DFT results

Cr4Mo3N8Zr (Cm), -3.6% uniaxial strain along [010]; GGA-PBEsol; calculated band gap 0.0 eV
Ga2AlAs3 (Imm2), +0.8% uniaxial strain along [010]; GFN1-xTB (tight binding); volume 23 Å³ per atom